DFT results

- Sc2VIr5B2 in P4/mbm, no. 127, Sc–V antisite pair, charge: 0: r2SCAN energy required to interchange two atoms on nearby lattice sites 0.88 eV